Computed values

Task: estimate the DFT-r2SCAN result for Y2Si3 [Cmcm].
Answer: plasma energy ħω_p 3.39 eV, Fermi-surface rms average of v_F 4.95 ×10⁵ m/s, resistivity–mean free path product (ρλ) 23.0 ×10⁻¹⁶ Ω m², lowest plasma frequency ω_p 2.67 eV, largest intraband plasma frequency 4.42 eV and resistivity–mean free path product along the best axis 13.9 ×10⁻¹⁶ Ω m²

Task: estimate the DFT-r2SCAN result for Ga₂Al₂Sn [P4/mbm, No. 127].
Answer: real part of the dielectric function at 633 nm -56 and imaginary part of the dielectric constant at a wavelength of 633 nm 20

Q: What does DFT-r2SCAN give for LaZnAl₃ [I4mm, No. 107]?
A: The E_form is -0.5 eV atom⁻¹.

Q: What does DFT-r2SCAN give for cubic Laves phase LaNi₂?
A: The E_form is -0.3 eV atom⁻¹.
Experiment gives LaNi2 (phase not stated) a formation enthalpy of -59.9 kJ/mol.

Q: What does r2SCAN+rVV10 give for C₅H₁₁O₆P [P1̄, No. 2]?
A: The ⟨V_Bader⟩(C) is 7.3 Å3, the ⟨V_Bader⟩(H) is 5.8 Å3, the ⟨V_Bader⟩(P) is 2.9 Å3 and the ⟨V_Bader⟩(O) is 15.5 Å3.

Q: What does r2SCAN+rVV10 give for Cs3Ba2PaTe6 [C2/m]?
A: The centroid of the occupied Pa 5f PDOS (E_VBM = 0) is -0.55 eV, the Te 5s orbital occupancy per atom is 1.8, the centroid of the occupied Te 5s PDOS (E_VBM = 0) is -9.51 eV, the Te 5p orbital occupancy per atom is 4.9 and the centroid of the occupied Te 5p PDOS (E_VBM = 0) is -0.99 eV.

Q: What does DFT-r2SCAN give for Cs₃AgCr₂O₈ [P3̄m1, No. 164]?
A: The r2SCAN E_g w/o SOC is 2.89 eV.

Task: estimate the r2SCAN+rVV10 result for Bi₂Sn₂Se₅ [P3̄m1, No. 164].
Answer: hull distance 18 meV per atom, cohesion energy 3.28 eV atom⁻¹, mass density 6.90 g/cm^3 and formation energy per atom including spin-orbit coupling -0.381 eV atom⁻¹
In experiments on Bi2Sn2Se5 (orthorhombic), the density is 6.7046 g/cm³ (calculated from X-ray cell).

Q: What does DFT-r2SCAN give for Sr₃PtGa₁₀O₂₀ [C2/m, No. 12]?
A: The splitting of the top two valence bands is 0.19 eV.

Task: estimate the DFT-r2SCAN result for AuV₃O₉ [C2/c, No. 15].
Answer: effective mass m_n* for electrons 14° away from [101̄] 1.1 m_e, electron effective mass along the b axis 1.3 m_e and effective mass m_n* for electrons 9° away from [101] 3.9 m_e

Task: estimate the DFT-r2SCAN result for ScPt₂ [C2/m, No. 12].
Answer: principal component of the electric field gradient at the scandium site 1.84 ×10²¹ V/m², η of the EFG at Sc 0.42, absolute value of the nuclear quadrupole coupling constant of scandium 9.80 MHz and Sc NQR frequency ν_NQR (highest line) 2.06 MHz

Task: estimate the r2SCAN+rVV10 result for Ba₆PSe₂Cl₃ [C2/m, No. 12].
Answer: λ_dip (reflectance) 720 nm and dip reflectance 1 %